First-principles data

compound & space group & case & functional & result \\
\hline
HfPt2Se3Te3 & Cm & sheet, 1 layer & EV93 & calculated smallest direct gap 0.615 eV \\
monoclinic TiVO$_{4}$ & P2$_{1}$/m & - & LDA+U & electron effective mass 1.38 electron masses \\
Ti2ZrMoSe8 & - & neutral Ti vacancy in a sheet, 24-atom cell & DFT (r2SCAN) & density of states within about 0.4 eV of the Fermi level 0.293 states/eV per atom; net spin moment of the cell 0.000 μB; largest spin moment on one atom 0.000 μB \\
trigonal ordered Hg$_{0.5}$Zn$_{0.5}$Se$_{0.25}$Te$_{0.75}$(11$\bar{2}$0) & P3m1 & thickness t = 6.6 Å & hybrid DFT (HSE06) & electron affinity 3.73 eV \\